At the HSE03 level, the (100) surface of AuCu2NiSn2 [C2/m] (6.5 Å film) shows a theoretical electronic band gap of 0.0 eV.